First-principles data

crystal & case & functional & remark & result \\
\hline
substitutional Nb on the Ta site in amorphous TaC & site average & PBEsol on r2SCAN geometries & not checked against measurements; a learned potential made the glass; sites were chosen for an easy hop of the host's atom & E_bind to an adjacent Ta vacancy (> 0 for attraction) -0.02 eV; energy barrier for hopping into an adjacent Ta vacancy 1.39 eV; Ea(vacancy hop) − Ea(Ta self-hop), from barrier difference minus vacancy binding -0.08 eV \\
Ge on Ta's site in amorphous TaC & mean over sites & r2SCAN meta-GGA & not checked against measurements; a learned potential made the glass; some hops differ from the host atom's; only 2 sites gave a value; sites were chosen for an easy hop of the host's atom & E_bind to an adjacent Ta vacancy (> 0 for attraction) 0.28 eV; Ea(vacancy hop) − Ea(Ta self-hop), from barrier difference minus vacancy binding -1.55 eV \\